Calculated properties

[DFT-PBEsol] ZrAgGe2 [P4/nmm]: formation energy = -0.47 eV/atom
[SevenNet-0 (machine-learned potential)] monoclinic Gd3Na2InS6 [C2/m]: formation energy = -1.70 eV/atom